Mg2CoH6 [Fm-3m] by r2SCAN meta-GGA => volumetric mass density 2.95 g/cc, energy relative to the most stable decomposition products 39 meV atom⁻¹, energy of cohesion 2.70 eV atom⁻¹, DOS(E<sub>F</sub>) 0.12 per eV per atom
NbLuC<sub>2</sub> [#166] by r2SCAN meta-GGA => volumetric mass density 9.68 g/cc, energy relative to the most stable decomposition products -59 meV atom⁻¹, energy of cohesion 7.18 eV atom⁻¹, DOS(E<sub>F</sub>) 0.15 per eV per atom
Pb<sub>2</sub>CsClF<sub>4</sub> [#99] by r2SCAN+rVV10 => volumetric mass density 6.40 g/cc, energy relative to the most stable decomposition products 40 meV atom⁻¹, energy of cohesion 3.97 eV atom⁻¹
Nb<sub>2</sub>Zr<sub>3</sub>Ge<sub>3</sub>B [#63] by r2SCAN meta-GGA => volumetric mass density 7.53 g/cc, energy relative to the most stable decomposition products 114 meV atom⁻¹, energy of cohesion 6.07 eV atom⁻¹, DOS(E<sub>F</sub>) 0.37 per eV per atom
InHI2 [Immm] by r2SCAN meta-GGA => volumetric mass density 5.01 g/cc, energy relative to the most stable decomposition products 139 meV atom⁻¹, energy of cohesion 2.14 eV atom⁻¹
tetragonal BaCN<sub>2</sub> by r2SCAN+rVV10 => volumetric mass density 4.59 g/cc, energy relative to the most stable decomposition products -432 meV atom⁻¹, energy of cohesion 5.87 eV atom⁻¹; vs experiment: BaCN2 (orthorhombic, Pn21a or Pnma): density = 3.11 g/cm³ (single crystal, X-ray density, X-ray diffraction)
MgScH<sub>4</sub> [#123] by r2SCAN+rVV10 => volumetric mass density 2.30 g/cc, energy relative to the most stable decomposition products 54 meV atom⁻¹, energy of cohesion 3.03 eV atom⁻¹, DOS(E<sub>F</sub>) 0.19 per eV per atom
IO<sub>2</sub>F [#19] by r2SCAN+rVV10 => volumetric mass density 5.21 g/cc, energy relative to the most stable decomposition products -24 meV atom⁻¹, energy of cohesion 2.76 eV atom⁻¹